{"formula": "PbSiGe₂", "sg": "P3m1", "xc": "PBE", "cell volume per atom [Å^3/atom]": 27.1}